{"compound": "regular In-O bond near the a-Al2O3/a-In3GaZn2O8 interface", "system": "3.3 Å into the amorphous In3GaZn2O8 from interface 2, total charge 0, reaction: among the atoms of In-O + HF, a step that breaks Zn-O and O-H and forms Zn-O, Zn-O and O-H", "method": "RPBE", "remark": "one path at one site in one model; a more direct path may be much lower; not checked against measurements", "forward barrier [eV]": 1.08, "reverse barrier [eV]": 1.24}
{"compound": "low-density non-crystalline InGaZnO4 (mass density 5.53 g/cm³)", "system": "In atom (bonded to 4 O; 2.92 Å from the defect) at an O vacancy (charge 0; the missing O was bonded to 3 In and 1 Zn; nearest metals In at 1.7 Å, Zn at 2.0 Å, In at 2.5 Å, In at 2.9 Å and In at 2.9 Å)", "method": "LAK on r2SCAN geometries", "remark": "such values missed their lab check, which had only other elements; a learned potential made the glass", "quadrupole coupling C_Q of ¹¹⁵In [MHz]": 174}
{"compound": "the second intermediate in the aqueous cleavage of the Si-O bond of SiF3-OSiH3 (a cluster model of SiO2) by HF2⁻ with NH4⁺", "system": "3 further explicit waters, etchant at 1 mol/L, its parts already together, associative path; at this point: adduct", "method": "ωB97M-V/SMD//B3LYP-D4", "Si-O Wiberg bond order (bond to the leaving group)": 0.40, "intrinsic atomic orbital charge on the central Si [e]": 2.00, "intrinsic atomic orbital charge on the leaving O [e]": -0.85}
{"compound": "the gas-phase dissociative ionization e⁻ + Zr(NMe2)2 → Zr(NMe2) + NMe2⁺ + 2 e⁻", "method": "r2SCAN-D4//ωB97X-D3(BJ)", "remark": "not checked against measurements; a ground state's spin is unsure; the ion is taken intact, though it has a lower isomer", "thermochemical threshold energy at 0 K [eV]": 12.44}